r2SCAN run on La3AsO3 (space group No. 12) finished: single-axis rms displacement u_rms (La, 0 K) = 0.035 angstrom, single-axis rms displacement u_rms (As, 0 K) = 0.046 angstrom, single-axis rms displacement u_rms (O, 0 K) = 0.061 angstrom
r2SCAN+U run on Mg2CoF6 (space group R3) finished: single-axis rms displacement u_rms (Mg, 0 K) = 0.051 angstrom, single-axis rms displacement u_rms (Co, 0 K) = 0.042 angstrom, single-axis rms displacement u_rms (F, 0 K) = 0.061 angstrom
r2SCAN+U run on Li2UBr6 (space group No. 12) finished: single-axis rms displacement u_rms (Li, 0 K) = 0.119 angstrom, single-axis rms displacement u_rms (U, 0 K) = 0.037 angstrom, single-axis rms displacement u_rms (Br, 0 K) = 0.057 angstrom
r2SCAN+U run on MgMn2(PO4)2 (space group No. 2) finished: single-axis rms displacement u_rms (Mg, 0 K) = 0.057 angstrom, single-axis rms displacement u_rms (Mn, 0 K) = 0.045 angstrom, single-axis rms displacement u_rms (P, 0 K) = 0.041 angstrom, single-axis rms displacement u_rms (O, 0 K) = 0.057 angstrom
r2SCAN+rVV10 run on KNdS2 (space group No. 166) finished: single-axis rms displacement u_rms (K, 0 K) = 0.060 angstrom, single-axis rms displacement u_rms (Nd, 0 K) = 0.036 angstrom, single-axis rms displacement u_rms (S, 0 K) = 0.053 angstrom
r2SCAN run on Gd2O3 (space group No. 206) finished: single-axis rms displacement u_rms (Gd, 0 K) = 0.030 angstrom, single-axis rms displacement u_rms (O, 0 K) = 0.056 angstrom
r2SCAN run on YbTaO4 (space group P2/c) finished: single-axis rms displacement u_rms (Yb, 0 K) = 0.029 angstrom, single-axis rms displacement u_rms (Ta, 0 K) = 0.027 angstrom, single-axis rms displacement u_rms (O, 0 K) = 0.054 angstrom
r2SCAN+rVV10 run on Pt2Te3 (space group No. 166) finished: single-axis rms displacement u_rms (Pt, 0 K) = 0.030 angstrom, single-axis rms displacement u_rms (Te, 0 K) = 0.035 angstrom